an extra Sn atom in amorphous Ta2O5, charge +2, mean over cells' lowest sites by r²SCAN (remark: this method missed its lab check; a learned potential made the glass) -> minimum interatomic distance to Sn 2.13 Å